First-principles data

## a parallel bilayer of H-WTe2 on HfS2 in AbC BcB stacking, sites lettered from the bottom, anions in capitals, strained to a common lattice
HSE06-D3(BJ) on r²SCAN+rVV10 geometries results
remark: not checked against measurements; rough, as the gap is nearly or fully closed; sensitive to the layer spacing, which this method didn't relax
energy relative to AbC AbA stacking: 14.29 meV per unit cell